Computed values

Zr₄PdPt (P4/mmm) | DFT-HSE06 | formation energy per atom: -0.69 eV/atom
InGa₃Sb₂As₂ (R3m) | HISS (remark: doubtful) | theoretical direct gap E_g,dir: 0.383 eV
CaWO4 (I41/a) | RS-DDH | theoretical bandgap: 6.71 eV
Cd2HgSTe2 (Cm) | DFT-r2SCAN | density ρ: 6.212 g/cm^3 | avg. NN distance r_NN: 2.653 Å | unit-cell parameter a: 14.87 Å | b-axis lattice constant: 4.490 Å | c: 6.301 Å | interaxial angle β in the conventional cell: 115.1 degrees